Calculated properties

Formula  Space group  Method  Remark  Formation energy from the elements [eV atom⁻¹]  measured
ringwoodite (Mg$_2$SiO$_4$)  -  WC  -  -2.86  formation enthalpy -513.3 kcal/mol (spinel, 298 K)
monoclinic Mg$_4$CdHgAs$_4$  #6  DFT (PBEsol)  -  -0.39  -
tetragonal Be$_{12}$Ti  #139  DFT (PBEsol)  -  -0.15  -
tetragonal PtPb$_3$Se$_3$Te  #123  MS2  doubtful: it includes the strain energy of another functional's geometry  -0.14  -
orthorhombic NbCoNi$_2$Al$_2$  #38  AM05  -  -0.41  -
monoclinic CdMg$_3$Te$_4$  #8  DFT (PBEsol)  -  -0.71  -
tetragonal Ba$_2$WCrO$_6$  #139  PBE+U  -  -2.74  -
tetragonal BaPb$_2$Sn$_3$O$_9$  #123  vdW-DF-cx  doubtful: it includes the strain energy of another functional's geometry  -1.74  -